First-principles data

Crystal, Space group, Case, Functional, Average DOS within approximately ±0.4 eV of the Fermi level [states/eV per atom]
InB4Sb5, Cm, "Al substituting for B (site 2 of 2), 1 in 12", r2SCAN+SOC, 0.080
Hf2NZr, #65, -, r2SCAN+SOC, 0.494
Mo5V3, #123, "W_{V} center (site 1 of 2), 1 of 12 replaced", DFT (PBEsol), 0.586
Ca3Cu2Pt7, #12, "Cu_{Ca}⁰ center (16-fold site), supercell of 36 atoms", optB88-vdW, 0.530